At the HSE06 ΔSCF on r²SCAN+rVV10 geometries level, a W atom (in F5W; bonded to 5 F, and to 2 O of the surface) of the adsorbed product of the step O-H* + WF6 → O-WF5* + HF on hydroxylated (0001) surface of hexagonal La2O3 with 10.0 OH groups per nm² (coverage 0.83 per nm²) (remark: not checked against measurements; one of several forms of this termination; the surface is metastable, as it has a lower form; the product may have lower forms; a little less sure, as it converged slowly; less sure for a transition metal in a compound) shows a core-level W 4f7/2 binding-energy shift (relative to W bonded to 6 F in gaseous WF6) of -6.38 eV.
According to PBEsol ΔSCF on r²SCAN+rVV10 geometries, a W atom (in Cl4W; bonded to 4 Cl, and to 5 Ti of the surface) of the adsorbed product of the step WCl5 → WCl4* + Cl* on bare Ti(0001) (coverage 0.84 per nm²) (remark: not checked against measurements; the product may have lower forms; less sure for a transition metal in a compound) has a core-level W 4f7/2 binding-energy shift (relative to W bonded to 6 F in gaseous WF6, after adding the adsorbate-free surface's work function) of -9.41 eV.
At the r²SCAN ΔSCF on r²SCAN+rVV10 geometries level, a W atom (in F3W; bonded to 3 F, and to 2 W of the surface) of the adsorbed product of the step WF4* → WF3* + F* (earlier: WF6 dissociates at its bond to F, then the fragment gives F to the face) on clean W(110) surface (coverage 0.88 per nm²) (remark: not checked against measurements; the product may have lower forms; less sure for a transition metal in a compound) shows a core-level W 4f7/2 binding-energy shift (relative to W bonded to 6 F in gaseous WF6, after adding the adsorbate-free surface's work function) of -8.99 eV, an initial-state part of the W 4f7/2 shift (relative to W bonded to 6 F in gaseous WF6, after adding the adsorbate-free surface's work function) of -4.62 eV and a final-state (screening) part of the W 4f7/2 shift (relative to W bonded to 6 F in gaseous WF6, after adding the adsorbate-free surface's work function) of -4.37 eV.